Calculated properties

| formula | symmetry | system | functional | result |
|---|---|---|---|---|
| HfMoN$_2$(100) surface | Pnnm, #58 | thickness t = 10.1 Å | DFT (PBEsol) | surface energy σ 2.35 J/m2 |
| Ni$_2$O$_3$(0001) surface | R-3c, #167 | thickness t = 8.8 Å | r2SCAN meta-GGA | IP 5.54 eV |